Simulation summary

Calculations on a lone Au atom adsorbed on Cu(111) with both in-plane lattice constants expanded by 1.5% with r2SCAN+rVV10 yield a distance to the nearest Cu atom (at the easiest hop's saddle) of 2.44 Å, a height above the clean surface's outermost atom (at the easiest hop's saddle) of 1.96 Å, a Bader charge (at the easiest hop's saddle) of -0.34 e and a magnitude of its Hirshfeld spin moment (at the easiest hop's saddle) of 0.00 μB.